RuAl (Pm-3m, cubic), ledge along [1-10] on the (110)-oriented surface, unreconstructed, one layer high; DFT-PBEsol (remark: the same calculation in r2SCAN+rVV10 missed its lab check; not converged with the slab's thickness or the k-mesh); formation energy per unit step length extrapolated to the non-interacting step limit from terrace widths between 6.0 and 14.9 Å: 35.3 meV/Å
NiAl (Pm-3m), step along [001] on the (110) surface, unreconstructed, one layer high; LDA on rescaled PBEsol geometries (remark: the same calculation in r2SCAN+rVV10 missed its lab check); formation energy per unit step length extrapolated to the non-interacting step limit from terrace widths between 6.1 and 14.2 Å: 89.9 meV/Å
Al (Fm-3m, cubic), {100}-microfaceted close-packed step (A step) on the (111) surface, unreconstructed, one layer high; DFT-PBEsol (remark: the same calculation in r2SCAN+rVV10 missed its lab check; not converged with the slab's thickness or the k-mesh); formation energy per unit step length extrapolated to the non-interacting step limit from terrace widths between 6.6 and 13.9 Å: 88.6 meV/Å
Cu (Fm-3m, cubic), ledge along [011] on the (100)-oriented surface, unreconstructed, one layer high; r²SCAN+rVV10 on rescaled PBEsol geometries (remark: this method missed its lab check); formation energy per unit step length extrapolated to the non-interacting step limit from terrace widths between 3.8 and 13.9 Å: 69.1 meV/Å